DFT results

Q: What does r²SCAN give for ScBiO$_3$ [Pnma]?
A: The theoretical E$_g$ (direct) is 3.384 eV.

Task: estimate the r2SCAN+D4 result for a sheet of Ga4Se3S [Cm] (1 layer).
Answer: theoretical E$_g$ (direct) 2.641 eV

Q: What does HISS give for the (100) surface of Rb2N3I [P4/mbm] (9.3 Å film)?
A: The theoretical E$_g$ (direct) is 5.308 eV.

Q: What does N12 give for the trirutile-type Li$_2$GeF$_6$(101) surface (8.1 Å slab)?
A: The theoretical E$_g$ (direct) is 6.617 eV.

Q: What does r²SCAN give for the In$_2$TeS$_4$(100) surface [I4/m] (14.5 Å slab)?
A: The theoretical E$_g$ (direct) is 1.871 eV.

Q: What does HSEsol give for Mg2TaN3 [C2/c]?
A: The theoretical E$_g$ (direct) is 3.418 eV and the hole effective mass (harmonic mean over directions) is 0.588 m_0.

Task: estimate the N12-SX result for a free-standing 2D crystal of Ta$_2$Cr$_2$O$_{11}$ [R-3m] (2L).
Answer: theoretical E$_g$ (direct) 3.249 eV

Q: What does PBEsol give for the ordered Ga$_{0.6}$Al$_{0.4}$P(100) surface [Imm2] (7.7 Å slab)?
A: The theoretical E$_g$ (direct) is 1.212 eV.

Task: estimate the HSE06 result for the Ba$_2$TiSe$_4$(100) surface [I4/mmm] (12.3 Å slab) (remark: doubtful: the cell's symmetry or starting geometry may have kept it from a lower structure).
Answer: theoretical E$_g$ (direct) 0.762 eV

Q: What does HSE06+D3 give for a free-standing 2D crystal of SnPtO$_4$ [C2/m] (3L)?
A: The theoretical E$_g$ (direct) is 3.882 eV.

Task: estimate the PBEsol result for the La$_2$NBi(100) surface [P4/nmm] (9.5 Å slab).
Answer: theoretical E$_g$ (direct) 0.470 eV

Task: estimate the r2SCAN+D3(BJ)-ATM result for the ordered Sr$_{0.5}$Ca$_{0.5}$O(110) surface [P4/mmm] (7.4 Å slab).
Answer: theoretical E$_g$ (direct) 2.914 eV

Task: estimate the PBEsol result for the (11-20) surface of LiBaP [P-6m2] (13.1 Å film).
Answer: theoretical E$_g$ (direct) 0.569 eV

Q: What does HSE06 give for a thin (010)-oriented layer of Sr$_2$ScSbO$_6$ (approximately 11 Å thick)?
A: The theoretical E$_g$ (direct) is 3.749 eV.

Task: estimate the SOGGA result for a (110) film of Ga2PAs (about 10 Å thick).
Answer: theoretical E$_g$ (direct) 0.593 eV

Q: What does HSE06 give for the (111) face of cubic PtTl2Cl6 [Fm-3m, cubic] (11.2 Å slab)?
A: The theoretical E$_g$ (direct) is 3.140 eV.

Q: What does HSE06 give for a thin (110)-oriented layer of CuGaTe$_2$ (thickness ~8 Å, S replacing the outermost Te atoms)?
A: The theoretical E$_g$ (direct) is 1.875 eV.

Task: estimate the HSE03 result for a free-standing 2D crystal of Hf$_2$Sn$_3$Se$_{10}$ [C2/m] (1L) (remark: doubtful).
Answer: theoretical E$_g$ (direct) 0.977 eV

Q: What does r²SCAN give for the (010) surface of InSb2Se [P-1] (14.0 Å film)?
A: The theoretical E$_g$ (direct) is 1.005 eV.

As measured, RhAs2 (P21/c) has an optical gap of 1.15 eV (300 K, direct).
Task: estimate the MS2 result for RhAs$_2$ [P2$_1$/c].
Answer: theoretical E$_g$ (direct) 0.500 eV

Q: What does HSE06 give for the BaSbAsO$_6$(11-20) surface [P312] (10.3 Å slab)?
A: The theoretical E$_g$ (direct) is 4.413 eV.

Q: What does HSE06 give for the (001) surface of CaGeO3 [C2/c] (10.7 Å film)?
A: The theoretical E$_g$ (direct) is 4.563 eV.

Task: estimate the mTASK result for the Na$_2$MgSnSe$_4$(100) surface [I-4] (6.9 Å slab).
Answer: theoretical E$_g$ (direct) 3.104 eV

Experiment gives bulk LiGaO2 (orthorhombic, Pna21) a band gap of 5.6 eV.
Task: estimate the r2SCAN+D3(BJ)-ATM result for the LiGaO$_2$(110) surface [I-42d] (9.5 Å slab).
Answer: theoretical E$_g$ (direct) 3.281 eV

Task: estimate the PBEsol result for the SrPdTe(110) surface [I4$_1$md] (14.1 Å slab).
Answer: theoretical E$_g$ (direct) 0.454 eV

Experimentally, bulk RbSb (P212121) has a band gap of 0.88 eV.
Q: What does HISS give for the RbSb(100) surface [P2$_1$2$_1$2$_1$] (10.8 Å slab)?
A: The theoretical E$_g$ (direct) is 0.303 eV.

Task: estimate the HISS result for the RbAu$_2$PSe$_4$(010) surface [I222] (12.0 Å slab).
Answer: theoretical E$_g$ (direct) 3.021 eV

Q: What does r²SCAN give for the (110) surface of MgHg2SSe2 [Cmc21] (12.6 Å film)?
A: The theoretical E$_g$ (direct) is 1.540 eV.

Q: What does r²SCAN give for the Li$_2$PbO$_3$(010) surface [C2/c] (9.3 Å slab)?
A: The theoretical E$_g$ (direct) is 1.691 eV.

Task: estimate the PBEsol result for Ta$_2$Co$_2$AlSb [I-42d].
Answer: theoretical E$_g$ (direct) 0.904 eV

Task: estimate the HSE06 result for a thin (110)-oriented layer of LiCl (thickness ~12 Å, Cu replacing the outermost Li atoms).
Answer: theoretical E$_g$ (direct) 4.426 eV

Task: estimate the HSE03+SOC result for the Zn$_3$S$_2$Te(10-10) surface [P6$_3$mc] (10.3 Å slab).
Answer: theoretical E$_g$ (direct) 1.088 eV